First-principles data

Formula	Symmetry	Case	Method	E_form [eV]
Ca2Pt4Zn3Ga	P-4m2	neutral Ga-on-Pt antisite (site 1 of 3), 30-atom cell, from the pure elements	DFT-PBEsol	0.8